Calculated properties

formula  space group  system  experiment  theory  remark  result
CuPt-ordered GaAlAs2  R3m  (11-20) surface, 8.0 Å film  -  revPBE  doubtful: it includes the strain energy of another functional's geometry  surface energy per unit area 0.53 J m⁻²
SnZnMgSiO6  R3, no. 146  -  -  DFT-PBE  -  reciprocal of the direction-averaged inverse hole effective mass 3.760 mₑ; polycrystalline shear modulus in the Voigt-Reuss-Hill approximation 60.75 GPa; Hill Young's modulus EH 152.2 GPa; elastic stiffness c11 287.4 GPa; elastic stiffness c12 101.2 GPa; elastic stiffness c13 17.38 GPa
ZnTe  F-43m  (110) surface, 4.3 Å film  ZnTe (F-43m): electron affinity = 3.5 eV (300 K)  DFT-PBE  -  conduction band minimum below the vacuum level 2.78 eV
ZnMgO2  P4/mmm, no. 123  neutral vacancy on the oxygen sublattice (next to 2 Mg and 4 Zn), 32-atom host supercell  Mg0.5Zn0.5O (alloy): band gap = 4.5 eV (film, metastable solid solution)  DFT (r2SCAN)  -  computed widest band gap in the vicinity of the Fermi level 2.311 eV; computed occupied-unoccupied gap 2.311 eV
Bi3SbTe6  Pm, no. 6  -  -  HSE06@PBE  -  computed VBM–CBM gap 0.49 eV
Al2NP  R-3m  -  -  DFT-PBEsol  -  volume 11.8 Å^3/atom
InSc2N3(100) slab  C2/m, no. 12  14.4 Å thin film  -  DFT-PBEsol  -  workfunction 4.08 eV
calcite-type gallium borate  R-3c, no. 167  neutral gallium on the boron site, 40-atom supercell, referenced to the pure elements  -  DFT (r2SCAN)  -  formation energy 3.29 eV